Simulation summary

| Compound | Symmetry | Case | Theory | Remark | Result |
|---|---|---|---|---|---|
| wurtzite GaN | P63mc | F on N's site next to a vacancy of Ga, net spin 1 μB at charge 0 and 0 μB at charge -1 | HSE | such values missed their lab check | structural relaxation energy of the q = 0 state from the atomic positions of the q = -1 state 0.54 eV; Huang-Rhys parameter for charge state 0, from the relaxed geometry of charge state -1 13; effective harmonic phonon energy of the q = 0 potential energy curve in the 0/-1 configuration coordinate diagram 36 meV; structural relaxation energy of the q = -1 state from the atomic positions of the q = 0 state 0.66 eV; Huang-Rhys parameter for charge state -1, from the relaxed geometry of charge state 0 15; effective harmonic phonon energy of the q = -1 potential energy curve in the 0/-1 configuration coordinate diagram 39 meV |
| 4H-SiC | P63mc | interstitial H, net spin 0 μB at charge +1 and 1 μB at charge 0 | r²SCAN | a lower electronic state was found; one charge is never the lowest (negative U); one vibration describes it poorly; such barriers missed their lab check, and real ones can be far lower | hole capture barrier E_b (classical, CCD, initial charge state q = 0) 0.12 eV |
| RhH(PF3)4/Rh(111) | - | - | rev-vdW-DF2 | an adsorbed state has a lower form, perhaps behind a barrier | shortest bond between an Rh atom of the adsorbate and an Rh atom of the surface 2.90 Å; shortest P-Rh distance (adsorbate P, surface Rh) 2.44 Å; shortest H-Rh distance (adsorbate H, surface Rh) 1.77 Å; maximum Rh–P bond distance in the adsorbate 2.38 Å; maximum F–P bond distance in the adsorbate 1.63 Å; internal Rh-H bond length of the adsorbate 1.84 Å |
| Si3Ge (P-4m2) doped to a level of 7.5×10²⁰/cm³ by replacing 2.08% of its Si with P | - | ordered alloy, periodic array of neutral dopants, site beside 4 Si, at the undoped r2SCAN lattice, site symmetry -42m, no spin-orbit coupling | HSE06 on r²SCAN geometries | not checked against measurements | calculated E_g (undoped host) 0.908 eV |
| amorphous SiO2 with 4.1 OH groups/nm² | - | Hf atom (in a molecule with no bond to the surface; bonded to 12 C) of intact adsorbed HfCp2Me2, coverage 0.69 per nm² | r²SCAN on r²SCAN+rVV10 geometries | one small patch, and a learned potential made the glass; the surface is metastable, as it has a lower form | ground-state partial charge on Hf from Bader analysis 2.11 e; net Bader charge of the core-ionized hafnium atom, core-hole charge included 1.99 e; Bader electron gain ΔN of the adsorbate in response to core ionization (overestimates the transferred charge) 0.06 |
| bare molybdenum(110) | - | TaCl5 adsorbed on a full inhibitor layer of aniline (bound by aniline → C6H6N* + ½ H2; 2.6 per nm²), 1.54 nm² cell, gas at 10 Pa | transition-state theory on optB88-vdW//r²SCAN+rVV10 | not checked against measurements; with estimated vibrations | log10(equilibrium coverage) of the molecularly adsorbed species at 400 °C, as a fraction of sites and with reactions neglected -6.9 |
| HfZrO4 | Cmmm | Br on O's site, on the 4g site with 1 Hf + 2 Zr neighbours at a mean 2.10 Å | DD-RSH-CAM | a lower state may be missing; a charge may not be stable; this method missed its lab check on levels | ZPL energy for hole capture by the 0 charge state 5.78 eV; Franck–Condon relaxation energy on hole trapping by the 0 charge state 0.84 eV; average phonon energy for hole capture in charge state 0 76 meV; lower bound on the Huang–Rhys factor S for hole capture in charge state 0 11.1; ΔE_b (classical, nonradiative hole capture, q = 0) 7.26 eV; emission peak energy for radiative hole capture in charge state 0 4.94 eV |
| (2×1) Si0.5Ge0.5(100) with one hydrogen atom chemisorbed on each atom of the surface dimers | - | etch step (*Ge)2(*GeH)SiH + H2O(g) → (*Ge)(*GeH)SiH(OH) + *GeH (H2O breaking the Si-Ge back bond), at the Si that starts bonded to H at 1.49, Ge at 2.38, Ge at 2.39 and Ge at 2.45 Å, whose 2.39 Å bond breaks, 1.22 nm² cell | transition-state theory on HSE06-D3(BJ)//r²SCAN+rVV10 with a ωB97M-V cluster correction | r2SCAN+rVV10 missed its lab check on barriers; one random arrangement of the alloy | base-10 logarithm of the reaction rate in s⁻¹ per unoccupied site, starting from the gaseous reactant at 1 Torr and 25 °C -19.3; base-10 logarithm of the reaction rate in s⁻¹ per unoccupied site, starting from the gaseous reactant at 1 Torr and 250 °C -10.1; base-10 logarithm of the reaction rate in s⁻¹ per unoccupied site, starting from the gaseous reactant at 1 Torr and 600 °C -5.1; log10 of the rate constant in s⁻¹ for reaction from the adsorbed state at 25 °C -14.1; log10 of the rate constant in s⁻¹ for reaction from the adsorbed state at 250 °C -3.7 |
| (0001) face of bare cobalt | - | ordered monolayer of the alkyne C10H18 (R-C≡CH → RCC* + ½ H2, R = octyl) | r²SCAN+rVV10 on rev-vdW-DF2 geometries | this kind of calculation missed its lab check | surface density that minimises the energy per adsorbed molecule (3.81, 4.76 and 5.44 compared) 3.81 molecules/nm² |
| Si(100)-(2×1), with one F on each dimer atom | - | etch step (*Si)2(*SiF)SiF + NH3(g) → (*Si)2(*SiF)Si(NH2) + HF(g) (NH3 replacing F), 1.18 nm² cell | r²SCAN+rVV10 | not checked against measurements | binding energy of the reactant to the surface (negative if bound) -0.60 eV; ΣE(isolated products) − ΣE(isolated reactants) 0.56 eV; ΔE_rxn from isolated reactants to adsorbed products (before desorption) -0.03 eV; E_des of the gaseous product 0.59 eV |
| beta-trisilicon tetranitride | - | oxygen incorporated on the nitrogen sublattice, on the N site with 3 Si neighbours at a mean 1.74 Å, net spin 1 μB at charge -2 and 0 μB at charge -3, in a metastable form at charge -2 | HSE | it has rearranged away from the named sites; one charge is never the lowest (negative U); such energies were too low in their lab check | vertical transition energy for radiative electron capture, initial charge state -2 1.20 eV; vertical optical ionization energy, electron to the conduction band, initial charge state -3 3.08 eV; vertical emission energy for radiative capture of a hole by the defect in charge state -3 2.69 eV; vertical excitation energy from the VBM to the defect level, initial charge state -2 4.56 eV |
| Al2O3(0001) (α phase, clean surface) | - | surface Al atom (bonded to 3 O, and to I of the adsorbate; 0.6 Å above the adsorbate-free surface's top heavy atom; one of 2 alike) beside reacted SiH2I2 (split into SiH (on O), H (on Al) and 2 × I (on Al)), coverage 0.73 per nm² | PBEsol ΔSCF on r²SCAN+rVV10 geometries | its lab check passed, but had no case like this; its calibration, in a metal, may not carry over; other products may be lower | Al 2p3/2 core-electron binding energy (CEBE) from the adsorbate-free substrate's vacuum level on a scale anchored to one measured line 78.11 eV |
| single MoS2 sheet | - | one impact of a neutral 35 eV Ar atom, incident along the normal, aimed at a point 0.1 Å from the middle of the widest gap between the top atoms, on a line that passes 1.73 Å from S at the top and 1.87 Å from S at the top, slab at 0 K, at the moment of the greatest force on the projectile | PBEsol on r²SCAN geometries | not checked against measurements; one trajectory, not a mean | potential energy referenced to the undisturbed surface and a distant projectile 10.79 eV |
| gas-phase dissociative ionization e⁻ + TaMeCl3 → TaCl3⁺ + CH3 + 2 e⁻ | - | - | PBE0-D3(BJ)//ωB97X-D3(BJ) | not checked against measurements | 0 K thermochemical threshold energy 10.39 eV |
| 180° polarization domain wall on the (100) plane of orthorhombic HfO2 (space group No. 29, Pca2_1) | - | with the tetragonal pattern kept and the polar layers shifted by half a cell, strained across the polar axis by 0% along a and -3% along b | r²SCAN | not checked against measurements; the cell's two walls differ | wall energy 513.2 mJ/m² |
| Si2CN4 | Aea2 | Ge on Si's site | DD-RSH-CAM | this charge state isn't settled | nearest-neighbour Ge–N distance, charge state +1 1.79 Å; Ge displacement from the ideal lattice site, charge state +1 0.09 Å; nearest-neighbour Ge–N distance, charge state 0 1.79 Å; Ge displacement from the ideal lattice site, charge state 0 0.04 Å; nearest-neighbour Ge–N distance, charge state -2 1.98 Å; Ge displacement from the ideal lattice site, charge state -2 0.46 Å |
| a-InGaZnO (In:Ga:Zn = 1:2:1) | - | mean spectrum of 32 random O atoms, defect-free, 1 eV broadening, energy scale calibrated to ZnO's measured peak | LAK with a full core hole on r²SCAN geometries | such values missed their lab check; a learned potential made the glass | rising-edge energy at 0.25 Mb in the O K-edge absorption spectrum 532.09 eV; normalized first moment of the O K-edge XAS spectrum over 528–548 eV 538.57 eV; position of the only O K-edge absorption peak 534.3 eV |
| gas-phase addition of NH3 to CrO2Cl2 to form CrO(NH2)(OH)Cl2 | - | - | r²SCAN-D4//ωB97X-D3(BJ) | not checked against measurements; a species has a lower, rearranged form | ΔH_r(T = 298 K) 70.1 kJ/mol |
| eta2-CuAl | - | - | LAK | not checked against measurements | areal ballistic conductance for transport normal to the (111) plane 0.627 ×10¹⁵ S/m²; orientation-averaged ballistic conductance per unit area 0.608 ×10¹⁵ S/m² |
| molybdenum at the coincidence-lattice interface of ruthenium (0001) with the nitrogen-terminated (111) face of TiN | - | one solute atom per 1.01 nm², matched at 16:13 surface cells, rotated by 13.9°, TiN strained by 0.3% and 0.3% | r²SCAN | not checked against measurements; an idealized interface, with no sites tried inside the TiN | free-surface segregation energy of a solute from a substitutional site in bulk Ru to the Ru fracture surface (negative if bound) -0.41 eV |
| a-InGaZnO (In:Ga:Zn = 5:1:6) | - | O atom (neighbours Ga at 1.86 Å (which has 3 O), Zn at 1.88 Å (3 O), Zn at 2.01 Å (4 O), In at 2.60 Å (6 O); 2.75 Å from the defect) at an O vacancy (charge +1; the missing O was bonded to 1 In, 1 Ga and 1 Zn; nearest metals Zn at 1.7 Å, Ga at 1.9 Å, In at 2.7 Å, Zn at 3.3 Å and Zn at 3.3 Å) | LAK on r²SCAN geometries | not checked against measurements; a learned potential made the glass; it may ionize in a larger cell; this form is never the stable one in HSE06 | ¹⁷O isotropic hfcc -40.2 MHz; ¹⁷O HFC tensor principal value of least magnitude -30.1 MHz; principal ¹⁷O hyperfine coupling constant of intermediate magnitude -30.6 MHz; largest-magnitude principal value of the ¹⁷O hyperfine tensor -59.8 MHz |
| Li–Re pair (neutral atoms, isolated) | - | lowest electronic state found, spin-unrestricted | scalar-relativistic CCSD(T) | unlike r2SCAN's | net number of unpaired spins at a separation of 0.9 Å 2; net number of unpaired spins at a separation of 1 Å 2 |
| gaseous CuC10H21N2O, the monomer of Cu2(C10H21N2O)2 (C10H21N2O has SMILES CC(C)N=C([N-]C(C)C)OC(C)C) | - | from the crystal with space group P21/c, 4 formula units per primitive cell, an ordered model of a disordered crystal | rev-vdW-DF2 | - | dipole moment 1.20 D |
| As DB (neighbors: 2 Ga, 1 In) with F added, close to the interface between Al2O3 and In0.5Ga0.5As(110) | - | 0.6 Å into the In0.5Ga0.5As from interface 1, the upper (110) face of In0.5Ga0.5As against Al2O3 | HSE | one site in one model; the passivant doesn't stay bonded at the defect; the defect moves or rebonds away from this site | net spin moment of the cell at charge 0 0.00 Bohr magnetons; d_min of the F atom (bond to Al, q = 0) 1.739 Å; IAO partial charge on F (charge state 0) -0.58 e |
| F segregant at the Ta-terminated Cu(111)/WC-type TaN(0001) coincidence interface | - | most stable interstitial site, one solute atom per 0.66 nm², matched at 4:3 surface cells, rotated by 30°, TaN strained by -0.6% and -0.6% | r²SCAN | not checked against measurements; an idealized interface, with no sites tried inside the TaN; the two sides sheared, so it depends on the coverage | dopant or impurity segregation energy, bulk Cu substitutional site as zero (negative if trapped) -0.45 eV |
| monoclinic zirconium(IV) oxide | P21/c | chlorine incorporated on the oxygen sublattice, in its lowest form at each charge | r²SCAN | not checked against measurements | relaxation volume ΔV_rel of the 0 charge state 4.3 Å³ |
| a-SiOC (9 at.% C, H-free, Si42C10O64 supercell) | - | one Kr atom, at one cell's lowest site, centred 3.57 Å from the nearest atom of the undisturbed glass, closest contact Kr to O 3.57 Å | PBE0-D3(BJ) on r²SCAN+rVV10 geometries | not checked against measurements; the glass is a bond-switching model | binding energy of the dissolved species in the host (free gas as zero, negative if bound) -0.33 eV |
| magnesium-doped Hf0.5Zr0.5O2 in the polar Pca2_1 phase, Mg on 3.12% of cation sites with compensating V_O on 1.56% of O sites | - | (111) film at +1% biaxial strain, one quasi-random Zr16Hf15MgO63 cell, single domain, axis 1 the long one and 3 along the polarization as counted from fluorite | LDA | not checked against measurements | elastic stiffness C44 80 GPa; elastic stiffness C55 80 GPa; elastic stiffness C66 117 GPa |
| cation-codoped polar orthorhombic ZrO2 containing Y (9.38% of cation sites) and V (9.38% of cation sites) | - | stress-free, one quasi-random Zr26Y3V3O64 cell | HSE | not checked against measurements; the polar phase is strongly distorted; uncertain, as one strain is very soft | B_H 151 GPa; G_VRH 48 GPa |
| bare W(110) | - | ordered monolayer of the phosphonic acid C12H24F3O3P (R-PO(OH)2 → RPO3H* + ½ H2, R = 12,12,12-trifluorododecyl), 4.72 molecules per nm², 1 per cell | rev-vdW-DF2 | this kind of calculation missed its lab check | coating thickness t (highest atom of the surface before coating to highest atom of the monolayer, H ignored) 17.2 Å |
| WOI adsorbate on the silicon-terminated (112) face of tetragonal-phase WSi2 | - | - | rev-vdW-DF2 | this method missed its lab check on binding energies | ΔG of adsorption at 200 °C and a pressure of 10 Pa, harmonic adsorbate model -4.76 eV; ΔG of adsorption at 300 °C and a pressure of 10 Pa, harmonic adsorbate model -4.45 eV; ΔG of adsorption at 400 °C and a pressure of 10 Pa, harmonic adsorbate model -4.15 eV |
| β-ZrF4(100) | - | reaction Zr* + 4 F* + Ga(NMe2)3(g) → Zr vacancy + ZrF3(NMe2)(g) + GaF(NMe2)2(g) at a top Zr atom (originally bonded to 6 F), 1.54 nm² cell | r²SCAN+rVV10 | this method missed its lab check on which materials etch | overall reaction energy per atom removed 3.84 eV |